Crystal	Symmetry	System	Method	Volume [Å³ per atom]
BaTaAu4Al4	P4mm	-	GGA-PBE	20.2
lanthanum silver oxide (LaAgO₂)	No. 187	-3% biaxial strain in the (0001) plane	PET-OMat-S (machine-learned potential)	17.7